Calculated properties

| compound | case | method | IAO-derived charge on the silver atom [e] | mean intrinsic atomic orbital charge per pyrazole ligand [e] |
|---|---|---|---|---|
| [Ag(C3H3N2)2]⁻ anion in water | linear, singlet, ligand bound by 2 ring N; ligand, in any protonation state: pyrazole | ωB97M-V/SMD//B3LYP-D4 with no outer waters | 0.60 | -0.80 |